Q: What does HSE06 on r2SCAN geometries give for an O atom (bonded to 1 In and 2 Ga; 3.47 Å from the defect) at an O vacancy (charge +2; the missing O was bonded to 1 In and 2 Ga; nearest metals Ga at 1.9 Å, Ga at 2.3 Å, In at 2.5 Å, In at 3.0 Å and Ga at 3.2 Å) in amorphous In-Ga-Zn-O (In:Ga:Zn = 2:3:1) (remark: such values missed their lab check; a learned potential made the glass)?
A: The ¹⁷O C_Q is 4.14 MHz.